transition-state theory on PBEsol with r²SCAN+rVV10's prefactor predicts that a W monomer on Pt(111) (remark: the same calculation in r2SCAN+rVV10 missed its lab check on barriers; the prefactor is assumed, and may be tenfold off) has a single-path rate of place exchange between adatom and surface atom at 25 °C of 2.5e-09 s⁻¹, a single-path rate of place exchange between adatom and surface atom at 100 °C of 4.7e-05 s⁻¹, a single-path rate of place exchange between adatom and surface atom at 250 °C of 3.4 s⁻¹ and a single-path rate of place exchange between adatom and surface atom at 400 °C of 1700 s⁻¹.
ωB97M-V//PBE0-D3(BJ) gives gaseous Ir(Me-amd)(CO)2 (Me-amd: N,N'-dimethylacetamidinato) a multiplicity (2S + 1) of the ground state of 1.
ωB97M-V//ωB97X-D3(BJ) predicts that gaseous AlMe2(iPr) (name: isopropyldimethylaluminium) (remark: not checked against measurements; the ion is at best metastable) has an adiabatic electron affinity of -0.07 eV and a VDE of the anion of 0.62 eV.
a collision-limit estimate on ωB97M-V//PBE0-D3(BJ) gives the gas-phase reaction MoOCl4 → MoOCl3 + Cl (remark: not checked against measurements) a log₁₀ of the upper-bound high-pressure-limit rate coefficient in s⁻¹ at 200 °C of -1.8, a log₁₀ of the upper-bound high-pressure-limit rate coefficient in s⁻¹ at 300 °C of 1.6 and a log₁₀ of the upper-bound high-pressure-limit rate coefficient in s⁻¹ at 400 °C of 4.0.
r²SCAN+rVV10 gives a surface W atom (bonded to H and 10 W, and to B of the adsorbate; level with the adsorbate-free surface's top heavy atom; one of 2 alike) beside reacted B2H6 (split into BH3 (on W), BH2 (on W) and H (on W)) on bare W(110) (coverage 0.88 per nm²) (remark: other products may be lower) a W–H bond length of 1.86 Å, a shortest W–W bond length of 2.70 Å, a longest W-W bond distance of 3.19 Å and a length of the W-B bond to the adsorbed species of 2.26 Å.
r²SCAN+rVV10 gives initially clean amorphous InGaZnO4 after adsorption of 6.0 HCl/nm² (1.16 nm² cell) (remark: a rebuilt layer, which a real surface needn't reach; from a provisional projection; one patch of a glass that a learned potential made) a mean H-O ICOHP for added H bonded to 1 O of -8.99 eV and a mean BO(H–O) by ICOBI, added H bonded to 1 O of 0.73.
HSE06 ΔSCF on r²SCAN geometries predicts that a metal with a share of the trapped electrons at an O vacancy holding one H (charge -1; with two electrons trapped on metals) in non-crystalline Ga-Zn oxide of metal composition Ga:Zn = 1:1 (remark: not checked against measurements; a learned potential made the glass; most sites are probably less stable than at charge +1) has a dispersion (1 s.d.) of gallium 2p core-level shifts among the 8 such sites occupied by gallium of 0.31 eV and a dispersion (1 s.d.) of zinc 2p core-level shifts among the 4 such sites occupied by zinc of 0.39 eV.
HSE06 on r²SCAN geometries gives an O atom (neighbours In at 2.11 Å (which has 4 O), In at 2.18 Å (6 O), In at 2.24 Å (6 O), In at 2.49 Å (7 O); 3.71 Å from the defect) at an O vacancy (charge +1; the missing O was bonded to 4 In; nearest metals In at 2.2 Å, In at 2.3 Å, In at 2.4 Å and In at 2.7 Å) in amorphous mixed oxide of indium, gallium and zinc in the atomic proportions 10:1:1 (remark: a learned potential made the glass; it may ionize in a larger cell; this form is never the stable one in HSE06) a s-channel spin population in the atom's projector augmented-wave sphere of 0.003 electrons and a p contribution to the atom's net spin in its projector augmented-wave (PAW) sphere of 0.033 electrons.